DFT results

- Ir2Cr (space group P-62m, no. 189): optPBE-vdW density of states N(E) averaged over approximately EF ± 0.4 eV 0.978 states/eV per atom
- BiSn4Au2Ni6Sb (space group P1, no. 1): LDA (remark: doubtful: it includes the strain energy of another functional's geometry) heat of formation -0.04 eV/atom
- Pu2SeS (space group P4/mmm): r2SCAN density of states N(E) averaged over approximately EF ± 0.4 eV 1.182 states/eV per atom, spin polarization ratio near the Fermi energy 78.49 %, maximum site-projected spin moment 5.156 μB, enthalpy of mixing ΔH_mix from the Fm-3m end members PuSe and PuS -3.546 meV/atom
- Pu2O2S (space group P-3m1): HSE06 theoretical width of the largest electronic gap close to EF 0.253 eV, theoretical gap between the highest occupied and lowest unoccupied levels 0.253 eV, maximum site-projected spin moment 4.302 μB
- K2PtH4 (space group P42/mnm), (100) surface, 11.1 Å film: MS2 E_vac − E_CBM 1.50 eV
- SrRhGe3 (space group I4mm), neutral Sr vacancy, 25-atom cell, from the pure elements: PET-OMat-S (machine-learned potential) defect formation energy 3.31 eV
- SnS (001) (space group P4/nmm, no. 129), 11.8 Å film: HSE06 valence band maximum below the vacuum level 4.63 eV; vs measured: SnS (Pnma): ionisation energy 4.71 eV (single crystal, 300 K, XPS)
- MoRb3Se4 (space group I-43m, no. 217): PBEsol theoretical Eg 0.00 eV
- GaIn2P2As (space group I-4m2, no. 119), neutral In vacancy defect (VIn), 30-atom cell, from the pure elements: PET-MAD-S 1.6 (machine-learned potential) defect formation energy 3.88 eV
- Cr2La2CSi2 (100) (space group I4/mmm, no. 139), 9.9 Å film: r2SCAN (remark: doubtful) maximum site-projected spin moment 2.095 μB
- Zr2TiRuN4 (space group P21/m), neutral N vacancy (next to 3 Ti and 3 Zr), 32-atom cell, from the pure elements: HSE06 (remark: doubtful: it includes the strain energy of another functional's geometry) defect formation energy 3.36 eV
- RbBe2F5 (space group C2), neutral Be vacancy, 32-atom cell, from the pure elements: SevenNet-0+D3(BJ) (machine-learned potential) defect formation energy 10.13 eV